First-principles data

PBE gives the (001) surface of galena (PbS) (space group Fm-3m) (14.8 Å film) (remark: doubtful: it includes the strain energy of another functional's geometry) a surface energy of 0.2 J/m2.
PET-OMat-S (machine-learned potential) gives the MgNi2AgGe2 (100) surface (space group Pmn2_1) (6.1 Å film) a surface energy of 1.0 J/m2.
MACE-MPA-0 (machine-learned potential) gives the MnVO4 (001) surface (space group P2_1/c) (7.3 Å film) a surface energy of 0.7 J/m2.
PBEsol gives the Co2Cu (001) surface (space group P2/m) (18.2 Å film) a surface energy of 2.0 J/m2.
Experiment gives Fe (phase not stated) a mean surface energy of 1.95 J/m² (crystal-vapour). PET-OMat-S (machine-learned potential) gives the (110) surface of Fe (space group Fm-3m) (8.4 Å film) a surface energy of 2.6 J/m2.
PBEsol gives the TaAs (110) surface (space group I4_1md) (3.6 Å film) a surface energy of 2.0 J/m2.
LDA predicts that the AgCu2Sn (001) surface (space group Cmcm) (4.4 Å film) (remark: doubtful: it includes the strain energy of another functional's geometry) has a surface energy of 1.1 J/m2.
MACE-MPA-0 (machine-learned potential) predicts that the rock-salt PbTe (001) surface (space group Fm-3m) (19.3 Å film) has a surface energy of 0.1 J/m2.
PBEsol gives the (001) surface of Ti3Sn (space group Cmcm) (4.7 Å film) a surface energy of 1.7 J/m2.
PET-MAD-S 1.6 (machine-learned potential) gives the CsCl-type LaZn (110) surface (10.6 Å film) a surface energy of 0.8 J/m2.
In experiments on Cr (Im-3m), the mean surface energy is 2.3 J/m² (solid-vapor, at the melting point). PBEsol predicts that the bcc Cr (001) surface (7.0 Å film) (remark: doubtful) has a surface energy of 3.7 J/m2.
As measured, SiO2 (amorphous) has a mean surface energy of 0.259 J/m² (296 K, surface in air, HF solution calorimetry). PBE gives the (110) surface of SiO2 (space group I-4) (12.3 Å film) (remark: doubtful: it includes the strain energy of another functional's geometry) a surface energy of 1.7 J/m2.
BLYP gives the FePdNi (010) surface (space group Imm2) (3.5 Å film) (remark: doubtful: it includes the strain energy of another functional's geometry) a surface energy of 1.6 J/m2.
r²SCAN predicts that the (11-20) surface of K4HgP2 (space group R-3m) (8.4 Å film) (remark: doubtful: it includes the strain energy of another functional's geometry) has a surface energy of 0.3 J/m2.
PBEsol predicts that the orthorhombic PbF2 (010) surface (5.8 Å film) has a surface energy of 0.4 J/m2.
PBE gives the ZrTa2C3 (001) surface (space group Immm) (4.8 Å film) a surface energy of 3.8 J/m2.
In the lab, Cu (Fm-3m) shows a mean surface energy of 1.72 J/m² (polycrystal). r²SCAN gives the fcc Cu (311) surface (14.0 Å film) (remark: doubtful: it includes the strain energy of another functional's geometry) a surface energy of 1.8 J/m2.
r2SCAN+rVV10 gives the SnGeSeTe (11-20) surface (space group R3m) (8.4 Å film) (remark: doubtful: it includes the strain energy of another functional's geometry) a surface energy of 0.4 J/m2.
revTPSS gives the (010) surface of Cd3SSeTe (space group Imm2) (8.9 Å film) (remark: doubtful: it includes the strain energy of another functional's geometry) a surface energy of 0.2 J/m2.
r²SCAN gives the CsCl-type FeRh (110) surface (8.4 Å film) (remark: doubtful: it includes the strain energy of another functional's geometry) a surface energy of 2.1 J/m2.
SevenNet-0 (machine-learned potential) gives the Hf2ZrCN2 (010) surface (space group Imm2) (4.5 Å film) a surface energy of 1.3 J/m2.
PBE gives the Tl6TeO6 (0001) surface (space group R-3) (3.7 Å film) a surface energy of 0.0 J/m2.
As measured, ZrO2 (tetragonal, P42/nmc) has a mean surface energy of 0.9 J/m² (powder, nanostructure, surface enthalpy, nanocrystalline, area from XRD crystallite size, oxide melt solution calorimetry). PBE gives the (100) surface of ZrO2 (space group P42/nmc) (9.0 Å film) a surface energy of 1.3 J/m2.
PET-MAD-S 1.6 (machine-learned potential) gives the α-MoGe2 (010) surface (5.2 Å film) a surface energy of 1.8 J/m2.
LDA gives the Ti2AgZn (110) surface (space group P4/mmm) (6.0 Å film) (remark: doubtful: it includes the strain energy of another functional's geometry) a surface energy of 1.9 J/m2.
As measured, Ag (Fm-3m) has a mean surface energy of 1.14 J/m². r²SCAN gives the (0001) surface of hcp Ag (space group P63/mmc) (7.1 Å film) (remark: doubtful: it includes the strain energy of another functional's geometry) a surface energy of 0.9 J/m2.
r²SCAN predicts that the β-RuP4 (001) surface (space group P-1) (18.6 Å film) has a surface energy of 1.5 J/m2.
PET-MAD-S 1.6 (machine-learned potential) predicts that the PtPdTe4 (010) surface (space group C2/m) (6.1 Å film) has a surface energy of 0.6 J/m2.
LDA predicts that the (110) surface of MgZnO2 (space group P4/mmm) (4.3 Å film) has a surface energy of 1.0 J/m2.
MACE-MPA-0 (machine-learned potential) gives the RuIr (11-20) surface (space group P-6m2) (6.8 Å film) a surface energy of 3.1 J/m2.
r²SCAN predicts that the In2GaAl3P3As3 (010) surface (space group Cm) (12.1 Å film) has a surface energy of 0.8 J/m2.
PBEsol gives the orthorhombic CaCl2 (010) surface (space group Pnnm) (13.0 Å film) (remark: doubtful: it includes the strain energy of another functional's geometry) a surface energy of 0.3 J/m2.